{"compound": "tetragonal ordered TiIn0.8Ga0.2", "space_group": "#123", "system": "uniaxial strain ε = -3% along [110]", "method": "PET-OMat-S (machine-learned potential)", "strain-induced change in total energy [meV/atom]": 4.416, "axial stress under uniaxial loading (tensile positive) [GPa]": -2.499}
{"compound": "monoclinic Al8C2S7O", "space_group": "#8", "system": "+1.5% biaxial (010) strain at constant perpendicular cell length", "method": "MS-PBEl", "strain-induced change in total energy [meV/atom]": 3.485, "mean in-plane stress (negative in compression) [GPa]": 2.004}
{"compound": "triclinic C4Cl4S3", "space_group": "#2", "system": "(001)-plane biaxial strain: +1.5%", "method": "r2SCAN+rVV10", "strain-induced change in total energy [meV/atom]": 0.687, "mean in-plane stress (negative in compression) [GPa]": 0.344}
{"compound": "beta-Li3TaO4", "space_group": "C2/c", "system": "-2% uniaxial strain along [100]", "method": "DFT (r2SCAN)", "strain-induced change in total energy [meV/atom]": 1.260, "axial stress under uniaxial loading (tensile positive) [GPa]": -2.126}
{"compound": "monoclinic ordered In0.375Ga0.125Al0.5Sb0.125As0.875", "space_group": "#6", "system": "(100)-plane biaxial strain: +3.6%", "method": "DFT (PBEsol)", "strain-induced change in total energy [meV/atom]": 19.83, "mean in-plane stress (negative in compression) [GPa]": 3.350}
{"compound": "tetragonal Zn7CuO8", "space_group": "#123", "system": "(110)-plane biaxial strain: -1%", "method": "SevenNet-l3i5 (machine-learned potential)", "strain-induced change in total energy [meV/atom]": 1.617, "mean in-plane stress (negative in compression) [GPa]": -2.559}
{"compound": "monoclinic ordered Hf0.5Zr0.5I2Cl", "space_group": "#5", "system": "(001)-plane biaxial strain: -2%", "method": "optB88-vdW", "strain-induced change in total energy [meV/atom]": 3.481, "mean in-plane stress (negative in compression) [GPa]": -0.911}
{"compound": "orthorhombic K2AgCl", "space_group": "#63", "system": "applied [001]–[100] shear of +2.25%", "method": "DFT (r2SCAN)", "strain-induced change in total energy [meV/atom]": 0.654, "τ [GPa]": 0.273}